Q: What does r²SCAN+rVV10 give for NbMoS4 in Cm, no. 8?
A: The average DOS within approximately ±0.2 eV of the Fermi level is 0.456 states/eV per atom.

Q: What does PBEsol give for δ-titanium mononitride?
A: The average DOS within approximately ±0.2 eV of the Fermi level is 0.420 states/eV per atom and the avg. Fermi velocity vF is 7.112 10⁵ m/s.